Calculated properties

* WMoNb2S4Se4 (Pm, no. 6): MACE-MPA-0 (machine-learned potential) (remark: doubtful: it includes the strain energy of another functional's geometry) alloy formation enthalpy from the Pm parent compounds NbWS2Se2 and NbMoS2Se2 0.917 meV atom⁻¹